Simulation summary

The (110) surface of ZnSiSb2 in I-42d (12.8 Å film) was studied in optB88-vdW, where its valence band maximum below the vacuum level equals 4.7 eV.
Within r2SCAN meta-GGA, BiIn<sub>4</sub>Ag<sub>2</sub>SbTe<sub>4</sub> in #21 is found to have a crystal density of 5.985 g/cm^3, an average nearest-neighbor distance of 2.816 Å, an a-axis lattice constant of 6.535 Å, a cell length b of 19.70 Å, a length of lattice vector c of 6.536 Å and an avg. distance from Sb to its 4 NNs of 2.830 Å.
Within HSE06 hybrid DFT, Ir substituting for Zn in ZnMoO4 in P2/c (1 in 4) (remark: doubtful: it includes the strain energy of another functional's geometry) is found to have an energy of substitution of 3.5 eV.
ZrGe(010) in #63 (5.0 Å thick film) was studied in HSEsol+SOC, where its calculated energy band gap equals 0.0 eV. As measured, bulk ZrGe (Pnma) has a band gap of 0 eV (metallic, no gap).
Arsenic at the lead position (As<sub>Pb</sub>) in PbAu<sub>2</sub>Yb<sub>2</sub> in #127 (1 out of 6) was studied in SG4 (remark: doubtful: it includes the strain energy of another functional's geometry), where its energy of substitution equals -0.2 eV.
A thin (110)-oriented layer of AgAu<sub>3</sub>Sc<sub>2</sub> (around 12 angstroms thick, outermost silver swapped out for zinc) was studied in HSE06 hybrid DFT, where its D(E) averaged from about 0.2 eV below to about 0.2 eV above E<sub>F</sub> equals 0.367 states/eV per atom.
Within PET-OMat-S (machine-learned potential), In<sub>2</sub>Pt(311) in #225 (3.8 Å thick film) is found to have a surface formation energy of 0.9 J/m2.
AgBa<sub>2</sub>O<sub>3</sub> in #71 was studied in HSE03, where its D(E) averaged from about 0.4 eV below to about 0.4 eV above E<sub>F</sub> equals 0.098 states/eV per atom.
Y5Ga3Ge in Cm was studied in MACE-MPA-0 (machine-learned potential), where its G<sub>VRH</sub> equals 38.73 GPa, its Hill-averaged Young's modulus equals 95.81 GPa, its maximum phonon frequency at Γ (simulation cell) equals 178.6 cm-1, its energy relative to the composition-weighted average of Y<sub>5</sub>Ga<sub>4</sub> and Y<sub>5</sub>Ge<sub>4</sub> in their C2/m forms equals -12.17 meV per atom, its Poisson's ratio (Voigt–Reuss–Hill average) equals 0.237 and its polycrystalline longitudinal sound velocity equals 4.547 km s⁻¹.
Within r2SCAN meta-GGA, Bi<sub>3</sub>SbTe<sub>6</sub> in #11 is found to have a volume of 37 A^3/atom.
Within r2SCAN meta-GGA, Sn<sub>4</sub>NiIr in #123 is found to have an a-axis lattice constant of 4.456 Å, a length of lattice vector c of 6.266 Å, a crystal density of 9.688 g/cm^3, an average nearest-neighbor distance of 2.709 Å and a shortest interatomic distance d<sub>min</sub> of 2.702 Å.
TlGeSbBr<sub>6</sub>(11-20) in #149 (10.7 Å thick film) was studied in HSE06 hybrid DFT, where its valence band maximum below the vacuum level equals 6.8 eV.